When substitutional Sc at a site 1.8 Å below the Ir(100) surface is calculated with r2SCAN+rVV10 on rescaled rev-vdW-DF2 geometries (remark: the same calculation in rev-vdW-DF2 missed its lab check on pure metals; the real surface reconstructs, unlike this one), the Sc-for-Ir substitution energy vs. solid scandium and iridium is -2.43 eV and the energy change on moving the impurity to this site from an equivalent site 3.8 Å below the surface is -0.35 eV.
We ran BEEF-vdW on rescaled rev-vdW-DF2 geometries on hydrogen replacing one host atom in the outermost plane of the platinum (111) surface (including vacancy formation, with H sitting at the side of the vacancy) (remark: the same calculation in rev-vdW-DF2 missed its lab check on pure metals) and found that its substitutional formation energy of H on the Pt site relative to ½ H2(g) and bulk Pt is 0.53 eV and its energy change on moving the impurity to this site from an equivalent site 4.6 Å below the surface is -0.24 eV.
When substitutional Co at a site 3.0 Å below the Ru(10-10) surface is calculated with BEEF-vdW on rescaled rev-vdW-DF2 geometries (remark: the same calculation in rev-vdW-DF2 missed its lab check on pure metals; its moment differs between functionals, so its structure may too; a lower magnetic state may have been missed), the Co-for-Ru replacement energy (reference states: ferromagnetic solid for Co, elemental solid for Ru) is 0.44 eV.
We ran RPBE on rescaled rev-vdW-DF2 geometries on one magnesium atom incorporated on the silicon sublattice of NiSi at 5.0 Å below the Ni/Si-terminated (010) face (lattice constants ordered b < a < c) (remark: the same calculation in rev-vdW-DF2 missed its lab check on pure metals) and found that its Mg-for-Si substitution energy vs. solid magnesium and silicon is 0.75 eV.
We ran RPBE on r2SCAN geometries on W-site Mg in amorphous W64B20N16 (averaged over sites) (remark: not checked against measurements; a learned potential made the glass) and found that its substitutional formation energy referenced to bulk Mg and bulk W is 0.84 eV.
We ran r2SCAN+rVV10 on rescaled rev-vdW-DF2 geometries on one As atom replacing one Al atom 2.9 Å under the Al-terminated (100) face of NiAl (remark: the same calculation in rev-vdW-DF2 missed its lab check on pure metals; the clean slab may be magnetic) and found that its formation energy of substitutional As at the Al site relative to AsH3(g) − 3/2 H2(g) and Al(s) is 1.29 eV.
When La on Zr's site in amorphous Ni50Zr50 (mean over sites) is calculated with r2SCAN (remark: not checked against measurements; a learned potential made the glass; only 2 sites gave a value), the substitutional formation energy referenced to bulk La and bulk Zr is 0.92 eV.
We ran BEEF-vdW on rescaled rev-vdW-DF2 geometries on H in place of one Si atom 0.7 Å below the Si/Ti-terminated TiSi(210) surface (axes b < c < a, H sits at the side of the vacancy, whose formation is included) (remark: the same calculation in rev-vdW-DF2 missed its lab check on pure metals) and found that its substitutional formation energy of H on the Si site relative to ½ H2(g) and bulk Si is 2.16 eV and its energy change on moving the impurity to this site from an equivalent site 5.0 Å below the surface is 0.16 eV.
When one germanium atom incorporated on the titanium sublattice of Ti5Si3 at 3.8 Å below the Si/Ti-terminated (0001) face is calculated with rev-vdW-DF2 (remark: this method missed its lab check on pure metals), the Ge-for-Ti substitution energy vs. solid germanium and titanium is 2.00 eV.
When Ta-site La in amorphous TaC (averaged over sites) is calculated with r2SCAN (remark: not checked against measurements; a learned potential made the glass), the substitutional formation energy referenced to bulk La and bulk Ta is 1.64 eV.
We ran RPBE on r2SCAN geometries on Ti-site B in amorphous Ti42Si8N50 (averaged over sites) (remark: not checked against measurements; a learned potential made the glass) and found that its substitutional formation energy referenced to bulk B and bulk Ti is 2.44 eV.
We ran BEEF-vdW on rescaled rev-vdW-DF2 geometries on Rh at one Ti site 4.2 Å deep in the TiN(100) slab (remark: the same calculation in rev-vdW-DF2 missed its lab check on pure metals) and found that its Rh-for-Ti substitution energy vs. solid rhodium and titanium is 5.55 eV.